DFT results

At the r²SCAN+rVV10 level, LiMgSiPN4 [I-4] shows a frequency of ¹⁴N's highest NQR line of 1.800 MHz. At the r²SCAN+rVV10 level, LiGaGe2N4 [I-4] shows a frequency of ¹⁴N's highest NQR line of 2.353 MHz.